First-principles data

Q: What does r2SCAN ΔSCF give for an O atom (neighbours Zn at 1.97 Å (which has 4 O), Zn at 2.13 Å (5 O), In at 2.18 Å (6 O), In at 2.21 Å (5 O)) in InGaZnO₄ (amorphous, quench rate = 3 K/ps) (quenched structure 8, no defects) (remark: not checked against measurements; a learned potential made the glass)?
A: The ΔEB(O 1s) with respect to the pristine-film O average is 0.15 eV.